{"formula": "V_O in a-In-Mg-Zn-O (In:Mg:Zn = 3:1:2)", "case": "sample size 11 (sites that can act as electron traps), Fermi level at E_C", "xc": "DFT-r2SCAN", "remark": "a learned potential made the glass; not checked against measurements", "share of sites whose stable charge is +2 [%]": 91, "share of sites whose stable charge is 0 [%]": 9}
{"formula": "V_O in a-In-Sn-Zn-O (In:Sn:Zn = 4:1:1)", "case": "sample size 21 (sites that can act as electron traps), Fermi level at E_C", "xc": "DFT-r2SCAN", "remark": "a learned potential made the glass; not checked against measurements", "share of sites whose stable charge is +2 [%]": 100}